Calculated properties

methylated amorphous SiO$_2$ with 2.8 × 10¹⁴ Si-CH$_3$/cm² and 1.4 × 10¹⁴ OH/cm² (SiOCH model), reaction O-H* + Hf(MeCp)2Me(OMe) → O-Hf(MeCp)2(OMe)* + CH4 (Hf(MeCp)2Me(OMe) = methoxo(methyl)bis(methylcyclopentadienyl)hafnium), 1.45 nm² slab cell, gas phase at 10 Pa | transition-state theory on r²SCAN+rVV10 (remark: this method missed its lab check on sticking probabilities; one patch of a glass that a learned potential made; the slab may have a lower form; with estimated vibrations) | log10 of the net rate per site in s⁻¹, ignoring competing reactions (150 °C): 0.1 | log10 of the net rate per site in s⁻¹, ignoring competing reactions (250 °C): -0.5 | log10 of the net rate per site in s⁻¹, ignoring competing reactions (350 °C): -0.9 | log10 of the net rate per site in s⁻¹, ignoring competing reactions (450 °C): -1.2
clean ruthenium (0001) surface, reaction Ru(dmbd)(CO)3 → Ru(dmbd)(CO)2* + CO* (Ru(dmbd)(CO)3 = tricarbonyl(2,3-dimethylbutadiene)ruthenium) at a full inhibitor layer of acetic acid (bound by AcOH → C2H3O2* + ½ H2; 7.6 per nm²), less one molecule per cell,, 1.57 nm² slab cell, gas phase at 10 Pa | transition-state theory on r²SCAN+rVV10 (remark: not checked against measurements; a higher saddle may lie on the way; a spectator ligand has slipped on or left its metal; from a constrained structure, not a true saddle; the inhibitors move aside, over an unknown barrier; the product can fall back, so it assumes a further step that takes 1 s; with estimated vibrations) | log10 of the net rate per site in s⁻¹, ignoring competing reactions (150 °C): -24.4 | log10 of the net rate per site in s⁻¹, ignoring competing reactions (250 °C): -22.8 | log10 of the net rate per site in s⁻¹, ignoring competing reactions (350 °C): -21.6
amorphous Si$_3$N$_4$ with surface densities of 4.3 NH$_2$ and 4.3 NH per nm², reaction N-H* + SiMe2(tBu)(NMe2) → N-SiMe2(tBu)* + HNMe2 (SiMe2(tBu)(NMe2) = (tert-butyl)(dimethylamino)dimethylsilane), 1.16 nm² slab cell, gas phase at 10 Pa | transition-state theory on optB88-vdW//r²SCAN+rVV10 (remark: r2SCAN+rVV10 missed its lab check on sticking probabilities; its edge-sharing tetrahedra may be unusually reactive; one patch of a glass that a learned potential made; the slab has a lower form) | log10 of the net rate per site in s⁻¹, ignoring competing reactions (150 °C): -12.7 | log10 of the net rate per site in s⁻¹, ignoring competing reactions (250 °C): -10.9 | log10 of the net rate per site in s⁻¹, ignoring competing reactions (350 °C): -9.7 | log10 of the net rate per site in s⁻¹, ignoring competing reactions (450 °C): -8.8
amorphous HfO$_2$ with 6.7 OH per 100 Å² of surface, reaction O-H* + HfCp2Me2 → O-Hf(C5H5)2Me* + CH4 (HfCp2Me2 = bis(cyclopentadienyl)dimethylhafnium) at a full inhibitor layer of butanethiol (bound by BuSH + OH* → C4H9S* + H2O; 3.3 per nm²), less one molecule per cell,, 1.19 nm² slab cell, gas phase at 10 Pa | transition-state theory on ωB97M-V//r²SCAN+rVV10 (remark: not checked against measurements; from a constrained structure, not a true saddle; one patch of a glass that a learned potential made; the top may be a constrained point on the way into the layer; with estimated vibrations) | log10 of the net rate per site in s⁻¹, ignoring competing reactions (150 °C): 3.0 | log10 of the net rate per site in s⁻¹, ignoring competing reactions (250 °C): 1.9 | log10 of the net rate per site in s⁻¹, ignoring competing reactions (350 °C): 1.2
clean tungsten (110) surface, reaction Ru(tmm)(CO)3 → C7H5O3Ru* + H* (by C-H scission; Ru(tmm)(CO)3 = tricarbonyl(trimethylenemethane)ruthenium) at a full inhibitor layer of pyridine (bound by pyridine → C5H4N* + ½ H2; 4.7 per nm²), 1.48 nm² slab cell, gas phase at 10 Pa | transition-state theory on optB88-vdW//r²SCAN+rVV10 (remark: not checked against measurements; assumes that the H is carried off; from a constrained structure, not a true saddle; the inhibitors move aside, over an unknown barrier; the top may be a constrained point on the way into the layer; with estimated vibrations) | log10 of the net rate per site in s⁻¹, ignoring competing reactions (150 °C): -28.6 | log10 of the net rate per site in s⁻¹, ignoring competing reactions (250 °C): -23.8 | log10 of the net rate per site in s⁻¹, ignoring competing reactions (350 °C): -20.5
amorphous Al2O3 with 7.2 OH per nm², reaction [C2H5O]* + Ru(tmm)(CO)3 → [C2H5O]Ru(tmm)(CO)2* + CO (Ru(tmm)(CO)3 = tricarbonyl(trimethylenemethane)ruthenium) at a full inhibitor layer of ethanol (bound by EtOH + OH* → C2H5O* + H2O; 5.4 per nm²), 1.11 nm² cell, gas at 10 Pa | transition-state theory on HSE06-D3(BJ)//r²SCAN+rVV10 (remark: not checked against measurements; one patch of a glass that a learned potential made; the slab has a lower form; with estimated vibrations) | log10 of the net rate per site in s⁻¹, ignoring competing reactions (150 °C): -21.0 | log10 of the net rate per site in s⁻¹, ignoring competing reactions (250 °C): -17.3 | log10 of the net rate per site in s⁻¹, ignoring competing reactions (350 °C): -14.8